DFT results

Formula; Space group; System; Functional; Remark; Result
monoclinic ZrO2; P2_1/c, monoclinic; Ti_Zr-Vac_O, q = +2, 3-fold coordinated O site, host O–Zr bond lengths 2.05–2.16 Å; r2SCAN; such values missed their lab check, which had only other elements; "Zr 3d E_B(defective) − E_B(pristine) in the initial-state picture for an atom 2.8 Å from the defect centre 0.44 eV; Zr 3d E_B(defective) − E_B(pristine) in the initial-state picture for an atom 3.3 Å from the defect centre 0.43 eV; zirconium 3d initial-state core-level shift (CLS) in binding energy with respect to the pristine crystal, for the one atom with the lower value among 2 inequivalent types 3.8 Å from the center of the defect 0.29 eV; initial-state Zr 3d core-level binding energy shift relative to the pristine crystal for an atom 3.8 Å from the defect center (higher value of 2 inequivalent site types at that distance) 0.57 eV; Zr 3d E_B(defective) − E_B(pristine) in the initial-state picture for an atom 4.4 Å from the defect centre 0.15 eV; Zr 3d E_B(defective) − E_B(pristine) in the initial-state picture for an atom 5.4 Å from the defect centre 0.53 eV"
HfZrO4; Pc; Al on Hf's site next to Y on Hf's site, polar orthorhombic phase, Hf and Zr in alternate (001) planes, charge -2; r2SCAN; such values missed their lab check, which had only other elements; "Zr 3d E_B(defective) − E_B(pristine) in the initial-state picture for an atom 2.9 Å from the defect centre -0.37 eV; Hf 4f E_B(defective) − E_B(pristine) in the initial-state picture for an atom 4.2 Å from the defect centre -0.51 eV"